{"formula": "free-standing HfO2 slab (parent phase: polar orthorhombic Pca21, orientation: (011), cation layers: 8)", "case": "polarized along c, with OH⁻ and H⁺ bound to the positive and negative surfaces respectively, each at a coverage of 2 per 37 Å²", "xc": "r²SCAN on r²SCAN+rVV10 geometries", "remark": "not checked against measurements; includes the effect of the field from its faces' net charge; it may have no barrier to the lower form; rough, as the bare film leaves this phase; only metastable", "reaction energy ΔE per +/− charge pair deposited on the surfaces of the adsorbate-free slab, with H2O as reactant (negative if downhill) [eV]": -0.826}
{"formula": "t-Hf0.5Zr0.5O2 (112) slab in vacuum (P42/nmc, 8 cation layers)", "case": "indices in the a, b, c = 3.6, 3.6, 5.2 Å setting, Hf/Zr alternating plane by plane, after adsorption of 1 H2O per side per 37 Å² cell", "xc": "PBEsol on r²SCAN+rVV10 geometries", "remark": "the same calculation in r2SCAN+rVV10 missed its lab check; it may have no barrier to the lower form; rough, as the bare film leaves this phase; only metastable", "ΔE_ads per H2O vs. the bare slab (exothermic if negative) [eV]": -1.828}